Computed values

| Compound | Space group | Functional | Formation energy [eV per atom] |
|---|---|---|---|
| orthorhombic CoNiB2 | Pmn2_1 | r²SCAN | -0.26 |